Task: estimate the r2SCAN meta-GGA result for YAl2N3 (Cmc21) (calculated at 300 K).
Answer: median mean free path (MFP) of heat-conducting phonons 150 nm, thermal-conductivity-weighted median phonon group velocity 4.0 km s⁻¹ and median relaxation time τ of the heat carriers 33 ps

Task: estimate the r2SCAN meta-GGA result for Sr2TcO4 (I4/mmm) (at 300 K).
Answer: median mean free path (MFP) of heat-conducting phonons 22 nm, thermal-conductivity-weighted median phonon group velocity 3.3 km s⁻¹ and median relaxation time τ of the heat carriers 6.6 ps

Task: estimate the r2SCAN meta-GGA result for hexagonal Fe3Sn (calculated at 300 K).
Answer: median mean free path (MFP) of heat-conducting phonons 11 nm, thermal-conductivity-weighted median phonon group velocity 2.4 km s⁻¹ and median relaxation time τ of the heat carriers 4.0 ps

Q: What does r2SCAN+U give for MnCrGeO6 (P42nm) (calculated at 300 K)?
A: The median mean free path (MFP) of heat-conducting phonons is 61 nm, the thermal-conductivity-weighted median phonon group velocity is 4.7 km s⁻¹ and the median relaxation time τ of the heat carriers is 11 ps.

Q: What does r2SCAN+U give for Ca2NiCoSi4O12 (C2) (at 300 K)?
A: The median mean free path (MFP) of heat-conducting phonons is 26 nm, the thermal-conductivity-weighted median phonon group velocity is 3.8 km s⁻¹ and the median relaxation time τ of the heat carriers is 5.9 ps.

Task: estimate the r2SCAN meta-GGA result for YbAlO3 (Pnma) (at 600 K).
Answer: median mean free path (MFP) of heat-conducting phonons 31 nm, thermal-conductivity-weighted median phonon group velocity 3.1 km s⁻¹ and median relaxation time τ of the heat carriers 8.7 ps

Task: estimate the r2SCAN meta-GGA result for pyrochlore Y2Ge2O7 (Fd-3m) (calculated at 300 K).
Answer: median mean free path (MFP) of heat-conducting phonons 60 nm, thermal-conductivity-weighted median phonon group velocity 4.3 km s⁻¹ and median relaxation time τ of the heat carriers 15 ps

Q: What does r2SCAN meta-GGA give for Nd4MnOSe6 (P63mc) (calculated at 300 K)?
A: The median mean free path (MFP) of heat-conducting phonons is 4.7 nm, the thermal-conductivity-weighted median phonon group velocity is 1.7 km s⁻¹ and the median relaxation time τ of the heat carriers is 2.4 ps.